Calculated properties

Formula  Symmetry  Case  Functional  Remark  Result
H/Si(100)-(2×1) at 1 ML coverage (one H on each dimerized Si)  -  band of the symmetric B-Cl stretch of Cl bonded to B (mixed with the Si-B stretch of B bonded to two Cl and Si; the higher in wavenumber of 2 such; one mode per cell) at the reacting site after the step Si-H* + BCl3 → Si-BCl2* + HCl, cell area 1.2 nm²  PBEsol  not checked against measurements; the product may have lower forms; rough, from few k-points  I$_{IR}$ per cell (in-plane, x + y) 140 km/mol
adsorbate-free TiN(100)  -  ordered monolayer of the phosphonic acid C11H25O4P (R-PO(OH)2 → RPO3H* + ½ H2, R = 11-hydroxyundecyl), 3.74 × 10¹⁴ molecules/cm², 1 per cell  r²SCAN+rVV10 on rev-vdW-DF2 geometries  not checked against measurements  monolayer formation energy per molecule from the uncoated substrate and the vapor (negative values favorable) -4.36 eV; Φ$_{bare}$ 2.80 eV
perovskite BaTiO3 with 2 Gd for Ba and 1 Ba vacancy in 8 formula units  -  lowest arrangement found, stress-free, space group P4mm  r²SCAN+rVV10  not checked against measurements; functionals give different forms of the perovskite cell  average Ba–ligand bond length 2.801 Å; shortest Ba bond length 2.624 Å; effective coordination number of Ba 11.2; largest barium shift from the ideal position 0.17 Å; average Gd–ligand bond length 2.426 Å; shortest Gd bond length 2.355 Å
amorphous Ga-Zn mixed oxide with a molar Ga-to-Zn ratio of 1:1  -  O atom (bonded to 2 Ga and 1 Zn at 1.85 to 1.91 Å), pristine structure from quench run 4  LAK on r²SCAN geometries  such values missed their lab check; a learned potential made the glass  oxygen-17 quadrupolar coupling C_Q 5.05 MHz
CH3OH adsorbed on Ir(211) precovered with 9.1 CO per nm²  -  1.09 nm² cell  optB88-vdW//rev-vdW-DF2  the same calculation in rev-vdW-DF2 missed its lab check on clean surfaces  surface binding energy of the adsorbate, E$_b$ (negative if bound) -0.68 eV; adsorption energy penalty vs. the clean surface (positive = weaker binding) 0.25 eV
diffusion of the interstitial H along the coincidence interface of Al3Sc(111) with Ti(0001)  -  1:4 surface unit cells, twist angle 0°, in-plane strain in Ti of -1.6% and -1.6%  PBEsol  the same calculation in r2SCAN missed its lab check; an idealized interface  migration barrier E$_m$, [10-1] direction 0.81 eV; migration barrier E$_m$, [-12-1] direction 0.81 eV; migration barrier along the easiest direction, referenced to bulk 0.61 eV; migration barrier in the easiest direction minus the bulk's, plus the segregation energy -0.73 eV
InGaZnO4  P2/m  W on In's site next to a vacancy of Ga, with its cations ordered, on the In site with 6 O neighbours at a mean 2.19 Å, net spin 0 μB at charge 0 and 1 μB at charge -1, in a metastable form at charge 0  DD-r²SCAN  the same atoms are lower as another defect; such barriers missed their lab check, and real ones can be far lower  classical barrier to electron trapping by the defect in charge state 0, from configuration-coordinate curves 0.04 eV; Marcus barrier for electron capture in charge state 0 0.03 eV; classical barrier for hole capture at charge state -1 (configuration-coordinate diagram) 1.61 eV; Marcus barrier height for hole trapping at the defect with charge -1 0.92 eV
near-interface indium vacancy at the Al$_2$O$_3$/In$_{0.5}$Ga$_{0.5}$As(001) interface with cation termination  -  9.3 Å into the In0.5Ga0.5As from interface 2, the lower cation-terminated (001) face of In0.5Ga0.5As against Al2O3, at a site bonded to 4 As  HSE06  one site in one model; the defect moves or rebonds away from this site  total spin moment in charge state 0 1 μB; minimum As–As distance across the vacancy (q = 0) 2.48 Å; Hirshfeld spin population of the most spin-polarized atom, Ga, charge state 0 0.21 μB
Ni2Al3  P-3m1  I trapped at a vacancy of Al, the lowest of the inequivalent Al sites, I next to 5 Ni and 6 Al, including the vacancy's formation, I taken from I2 gas, removed Al referred to the pure element  r2SCAN  not checked against measurements  solution energy E$_{sol}$ excluding zero-point energy 3.44 eV; solution energy E$_{sol}$ including zero-point energy 3.46 eV
exit-channel complex of the gas-phase ReF$_6$ + TiCl$_4$ → ReClF$_5$ + TiCl$_3$F ligand exchange  -  doublet state  ωB97X-D3(BJ)  -  Ti–F separation for the bond created by the reaction 1.73 Å; Ti–F Mayer BO (bond made in the reaction) 1.04
freestanding (101)-oriented ZrO$_2$ thin film 8 cation layers thick, cut from the ferroelectric orthorhombic Pca2_1 phase  -  polarized along c, with F⁻ adsorbates on the positive surface and fluorine substituted for oxygen on the negative, each at a coverage of 2 per 37 Å²  HSE06 on r²SCAN+rVV10 geometries  not checked against measurements; includes the effect of the field from its faces' net charge; the bare film is only metastable  ΔE per added surface charge pair vs. the bare slab (HF consumed, H$_2$O released, ΔE < 0 is favorable) -2.806 eV
baddeleyite-type hafnium dioxide  -  (Ta$_{Hf}$ + Lu$_{Hf}$) complex, energetically preferred configuration in each charge state  DD-r²SCAN  not checked against measurements  lowest eigenvalue of the elastic dipole tensor in charge state 0 (positive for lattice expansion) -0.6 eV; middle principal value of the elastic dipole tensor P$_{ij}$ at q = 0 (positive = expands the crystal) 1.5 eV; highest principal component of the elastic dipole tensor, P$_{max}$ (charge state 0, positive for expansion of the host) 4.1 eV
HfZrO4  Pc  Al on Zr's site next to Ti on Hf's site, polar orthorhombic phase, Hf and Zr in alternate (001) planes, charge -2, spin 1/2, about C1 symmetry, nucleus: Hf with 7 O at 2.02 to 2.31 Å, 3.78 Å from the atom with the most spin  HSE06  hardly checked against measurements for such a metal; the isotropic part lacks core polarization  ¹⁷⁷Hf A-tensor eigenvalue of smallest magnitude 2.50 MHz; principal component of A(¹⁷⁷Hf) with the second-largest magnitude 2.61 MHz; hafnium-177 hyperfine interaction tensor eigenvalue farthest from zero 3.35 MHz
surface reaction cyclo[C(CH$_3$)(SiCl$_3$)CHCHCHCH]* → (MeCp)* + SiCl$_3$* over Si-terminated ZrSi$_2$(021), axis setting c < a < b  -  -  r²SCAN+rVV10//rev-vdW-DF2  the same calculation in rev-vdW-DF2 missed its lab check; further bonds break past the saddle  transition-state energy relative to the adsorbed reactant 1.57 eV; apparent activation energy relative to the gas-phase reactant 0.33 eV
2H-aluminium nitride  -  (Sc$_{Al}$ + Li$_{Al}$) complex, charge state -2  r2SCAN  -  Bader charge on a single N atom at 1.3 Å from the defect centre -2.15 e; Bader charge on a single N atom at 2.0 Å from the defect centre -2.35 e; mean Bader charge per atom for 2 N atoms lying 2.7 Å from the defect center -2.27 e; mean Bader charge per atom for 3 Al atoms lying 2.7 Å from the defect center 2.40 e; Bader charge on a single N atom at 3.0 Å from the defect centre -2.35 e; Bader charge on a single N atom at 3.1 Å from the defect centre -2.35 e
Al$_4$Sb$_3$As  P-43m  Cl$_{As}$, ordered phase of the alloy, optimal growth conditions for incorporation, chemical potentials of -2.47 eV (Cl) and -1.22 eV (As) relative to their elemental references  r²SCAN+rVV10 with HSE06 band edges  the defect may not keep this charge in a larger cell; not checked against measurements  formation energy E$_f$ of the defect with charge -1 for a Fermi level at the top of the valence band 4.33 eV
h-BN  P63/mmc  Al on B's site next to Si on B's site, at the measured lattice, charge -1  r2SCAN  -  Bader charge on a single N atom at 1.2 Å from the defect centre -2.29 e; Bader charge on a single N atom at 1.8 Å from the defect centre -2.25 e; Bader charge on a single N atom at 2.3 Å from the defect centre -2.25 e; mean Bader charge per atom for 2 B atoms lying 2.3 Å from the defect center 2.22 e; Bader charge on a single N atom at 2.4 Å from the defect centre -2.25 e; Bader charge on a single B atom at 2.9 Å from the defect centre 1.62 e
rutile tin(IV) oxide  P4$_2$/mnm  Ni$_{Sn}$, charge +1, spin 1/2, about C2v symmetry, nucleus: Sn with 6 O at 2.05 to 2.11 Å, 4.13 Å from the atom with the most spin, mean of 4 alike  DD-PBE0 on HSE06 geometries  the isotropic part lacks core polarization  isotropic ¹¹⁹Sn hyperfine coupling constant A$_{iso}$ 9.90 MHz; anisotropic ¹¹⁹Sn hyperfine coupling constant b (A∥ = a + 2b) -0.35 MHz
reaction Mo(C6H6)2* → Mo(C6H6)* + C6H6* on Si-terminated tetragonal MoSi2(112) precovered with 1.2 C6H6 per nm²  -  surface cell area 1.65 nm²  harmonic transition-state theory on optB88-vdW//rev-vdW-DF2  the same calculation in rev-vdW-DF2 missed its lab check on clean surfaces' barriers; the path may rise further; any barrier to entering the layer is left out; only an estimate, as no saddle converged; may be too fast, as any rise to the separated fragments isn't counted  base-10 logarithm of the reaction probability per incident gas molecule at 300 °C, if not blocked by the layer 0.0
Al–O bond cleavage in Al(OH)F(H$_2$O)-OAl(OH)$_2$(H$_2$O) (a cluster model of Al$_2$O$_3$) by H$_3$PO$_4$ in aqueous solution  -  pathway with the entering group first bound to the metal, at 1 M etchant with 3 more explicit waters  ωB97M-V/C-PCM//B3LYP-D4  this method missed its lab check; the change with temperature is unreliable; the metal has fewer neighbors than in many solids, so may react far more easily than its film; the metal may hold too few waters; ωB97M-V's barriers on metals are below measured ones; forms with a further bridge, which can be much lower, were left out  log10 of the per-bond transition state theory rate in s⁻¹ at 80 °C in 1 M etchant 2.2; log10 of the per-bond transition state theory rate in s⁻¹ at 160 °C in 1 M etchant 4.0
nickel monoaluminide  Pm-3m  calcium diffusion via vacancies, occupying the Al lattice site, associated with a missing Al atom  PBEsol on r²SCAN geometries  the same calculation in r2SCAN missed its lab check  extrinsic diffusion activation energy (fixed vacancy concentration) 1.69 eV
amorphous In-Zn oxide (In:Zn = 1:3)  -  H atom (neighbours Zn at 1.70 Å (which has 3 O), Zn at 1.89 Å (2 O); nearest O at 2.78 and 2.85 Å) at an O vacancy holding one H (charge -1; as H on metal; the missing O was bonded to 1 In and 3 Zn; nearest metals Zn at 1.5 Å, Zn at 1.9 Å, In at 2.2 Å, Zn at 2.7 Å and Zn at 2.9 Å)  HSE06 on r²SCAN geometries  such values missed their lab check, which had only other elements; a learned potential made the glass; it may ionize in a larger cell; metals trap two of the electrons, and in HSE06 such forms are almost never as stable as charge +1  ²H quadrupole coupling constant C_Q 0.055 MHz; EFG asymmetry parameter η 0.20
amorphous In-Zn mixed oxide with a molar In-to-Zn ratio of 5:1  -  O atom (neighbours In at 2.10 Å (which has 6 O), In at 2.19 Å (6 O), In at 2.29 Å (6 O), In at 2.39 Å (6 O)), no defects, quench #6, broadening = 1 eV, energy calibrated to expt. ZnO peak  r²SCAN with a full core hole  not checked against measurements; a learned potential made the glass  peak absorption cross section at the oxygen K edge (1st peak out of 3) 1.08 Mb; σ$_{peak}$ (O K-edge, 2nd of 3 peaks) 0.79 Mb; O K-edge XANES intensity at the top of peak 3 of 3 (as a cross section) 0.36 Mb
β-Si3N4(0001) with 6.0 NH2 and 6.0 NH per nm²  -  band of the C-C stretch of CH2 bonded to C and Ru (mixed with the C-C stretch of CH3 bonded to C; the lower in wavenumber of 2 such; one mode per cell) at the reacting site after the step Ru(dmbd)(CO)3 → Ru(dmbd)(CO)2* + CO (dmbd = 2,3-dimethylbutadiene), 1.5 nm² cell  PBEsol  not checked against measurements; the product may have lower forms  I$_{IR}$ per cell (E ⊥ surface) 0.0 km/mol
ζ-niobia  -  Co$_{Nb}$  r²SCAN with HSE06 band edges  less sure for a partly filled d or f shell; the host's gap is unsure; this method missed its lab check  (2-/3-) thermodynamic transition level above the valence band edge 2.76 eV; (2-/3-) thermodynamic transition level below the conduction band edge 1.30 eV
ferroelectric orthorhombic (Pca2_1) Hf$_{0.5}$Zr$_{0.5}$O$_2$(111) sandwiched between short-circuited Rh(111) electrodes  -  6 cation planes thick, ordered alloy, fcc Rh strained to fit the film, abrupt single-domain model, polarization counted from cubic fluorite, with 1/2 O added for each outermost cation at its top interface, polarized away from the top interface  PBEsol on r²SCAN+rVV10 geometries  not checked against measurements  Δ(E$_{CBM}$ − E$_F$) at the top interface relative to the stoichiometric termination 0.51 eV
sublimation 1/2 Hg2(S2CNEt2)4(s) → HgC10H20N2S4(g)  -  molecular crystal, space group P21/c, Z = 2 in the primitive cell  rev-vdW-DF2  this method missed its lab check on differences between like compounds; this functional's sublimation energies depend on the pseudopotentials  electronic sublimation energy (no vibrational corrections) 165.6 kJ/mol; sublimation enthalpy at 298 K from the static energy with a −2RT correction 160.7 kJ/mol
homogeneous gas-phase protolytic reaction between SiH$_2$IOH and H$_2$O producing SiH$_2$(OH)$_2$ and HI  -  -  transition-state theory with Eckart tunneling on PW6B95-D3(BJ)//ωB97X-D3(BJ)  the same calculation in ωB97M-V missed its lab check on rates  log10 of the high-pressure-limit rate constant (cm³ molecule⁻¹ s⁻¹) at 100 °C -20.7; log10 of the high-pressure-limit rate constant (cm³ molecule⁻¹ s⁻¹) at 200 °C -19.2; log10 of the high-pressure-limit rate constant (cm³ molecule⁻¹ s⁻¹) at 300 °C -18.3; log10 of the high-pressure-limit rate constant (cm³ molecule⁻¹ s⁻¹) at 400 °C -17.6
amorphous In-Zn mixed oxide with a molar In-to-Zn ratio of 1:2  -  O atom (bonded to 2 In and 2 Zn; 2.77 Å from the defect) at interstitial H (charge +1; as a hydroxyl; nearest metals Zn at 2.4 Å, Zn at 2.5 Å, In at 2.7 Å, In at 2.7 Å and Zn at 3.0 Å)  HSE06 on r²SCAN geometries  such values missed their lab check; a learned potential made the glass  oxygen-17 quadrupolar coupling C_Q -3.86 MHz
amorphous In-Ga mixed oxide with a molar In-to-Ga ratio of 1:1  -  In atom (with a share of the trapped electrons; neighbours O at 2.09, 2.13, 2.16 and 2.33 Å; nearest metal In at 3.02 Å; 4.16 Å from the defect) at interstitial H (charge -1; as a hydroxyl; nearest metals Ga at 2.3 Å, In at 2.6 Å, In at 2.7 Å, Ga at 2.7 Å and Ga at 2.7 Å)  LAK ΔSCF on r²SCAN geometries  not checked against measurements; a learned potential made the glass; metals trap two of the electrons, and in HSE06 such forms are almost never as stable as charge +1; includes a lasting rearrangement of the glass; without the cell's charged background, about 0.2 eV higher per unit of positive charge  XPS chemical shift ΔE$_b$ of the In 3d level relative to its mean in the defect-free film -0.50 eV
isolated Mn(ads) on biaxially strained Ag(111) (ε = −1.5%, compressive)  -  -  r²SCAN+rVV10  this method missed its lab check on metal adatoms  adatom adsorption energy E$_{ads}$ (gas-phase atom as zero, negative if bound) -1.957 eV
α-gallium mononitride  -  (Sc$_{Ga}$ + B$_{Ga}$) complex, charge 0, Cs symmetry, local vibrational mode: the 5th highest of 6, in a phonon gap  r2SCAN  its lab check passed, but had no case like this  Δω$_{harm}$ (¹¹B→¹⁰B at defect B) 1.9 1/cm; harmonic wavenumber shift Δν for ¹⁵N-for-¹⁴N substitution at one nitrogen atom 1.75 Å from the defect's boron -8.9 1/cm